ilmenite-type CuVO3 (R-3), F on O's site, in the growth that favours it most / r²SCAN with HSE06 band edges (remark: further charges may be stable) / formation energy (EF = Eg/2) 0.35 eV
trigonal Al3Cl12Dy (#151), electron trapped by its own lattice distortion / r²SCAN+rVV10 / EST 0.53 eV / level position below the CBM 1.14 eV / structural distortion energy ΔE_dist 0.61 eV